Formula & System & Theory & Remark & O K-edge absorption onset at a cross section of 0.25 Mb [eV] & Normalized first moment of the O K-edge XAS spectrum over 528–548 eV [eV] & Location of the 1st of 3 maxima in the O K-edge absorption cross-section [eV] & O K-edge NEXAFS peak energy (2nd peak out of 3) [eV] & O K-edge XANES peak position (peak 3 of 3) [eV] \\
\hline
amorphous InGaZnO4 & O atom (neighbours Ga at 1.96 Å (which has 4 O), Ga at 2.00 Å (4 O), Ga at 2.02 Å (5 O), In at 2.17 Å (5 O); 2.41 Å from the defect) at an O vacancy (charge +2; the missing O was bonded to 1 In, 2 Ga and 1 Zn; nearest metals In at 2.3 Å, Zn at 2.3 Å, Ga at 2.4 Å, Ga at 2.7 Å and Ga at 2.9 Å), 1 eV broadening, energy scale calibrated to ZnO's measured peak & LAK with a full core hole on r2SCAN geometries & such values missed their lab check; a learned potential made the glass; includes a lasting rearrangement of the glass & 532.77 & 538.64 & 534.7 & 537.9 & 544.4 \\